First-principles data

crystal	space group	system	method	net spin on all the Al atoms [electrons]	net spin on all the C atoms [electrons]	net spin on all the O atoms [electrons]
alpha-alumina	R-3c	C–O defect pair (C(Al)–O(i)), charge state +2, total spin 1/2, approximate point group C1	PBEsol on HSE06 geometries	0.00	0.00	1.00